DFT results

RPBE//rev-vdW-DF2 gives decomposition of adsorbed Mo(CH2CHCH2)2 to adsorbed Mo(CH2CHCH2) and adsorbed CH2CHCH2 on the Mo(110) surface (remark: this method puts whole depositions too far uphill) a reaction energy with each species adsorbed separately of 0.18 eV.